First-principles data

LiCrHf2N4 (I-4m2)
functional: r2SCAN
formation energy from the elements: -1.5 eV atom⁻¹

D022 VNi$_3$
functional: r2SCAN
formation energy from the elements: -0.2 eV atom⁻¹

Mg3Cu2Sn3 (Cmmm)
functional: r2SCAN
formation energy from the elements: -0.1 eV atom⁻¹

LiOsAl$_2$ (P4/mmm)
functional: PBEsol
formation energy from the elements: -0.3 eV atom⁻¹

Li$_4$Ca$_3$(CO$_3$)$_5$ (C2)
functional: r2SCAN
formation energy from the elements: -2.2 eV atom⁻¹

B19 TiPt
functional: r2SCAN
formation energy from the elements: -1.0 eV atom⁻¹

hexagonal MnNiGa (P63/mmc)
functional: r2SCAN
formation energy from the elements: -0.4 eV atom⁻¹

LiCeBr$_4$F (I-4)
functional: r2SCAN+rVV10
formation energy from the elements: -2.1 eV atom⁻¹